Calculated properties

Formula & System & Theory & Remark & Mean energy of the lowest minority-spin Ti d level in the conduction band (above the valence band edge) [eV] & Bottom of the lowest minority-spin Ti d level in the conduction band (above the valence band edge) [eV] & Top of the lowest minority-spin Ti d level in the conduction band (above the valence band edge) [eV] & Filling of the lowest minority-spin Ti d level in the conduction band [%] & Share on Ti of the lowest minority-spin Ti d level in the conduction band [%] \\
\hline
α-Ga2O3 (R-3c) with Ti on 3.12% of the Ga sites (1.3×10²¹ cm⁻³) & periodic array of neutral dopants, at the undoped r2SCAN lattice, site symmetry 1, no spin-orbit coupling & r²SCAN & not checked against measurements; another form is close in energy, and other methods may prefer it; dopant states pin the Fermi level, so the carrier count is an estimate & 5.22 & 5.11 & 5.33 & 0.0 & 78 \\